First-principles data

tetragonal Nb2VFe (space group P4/mmm, no. 123) was studied in DFT-r2SCAN, where its ΔEf equals 0.04 eV atom⁻¹.
Within r2SCAN+rVV10, monoclinic CsCaCdI5 (space group C2/c, no. 15) is found to have a ΔEf of -1.38 eV atom⁻¹.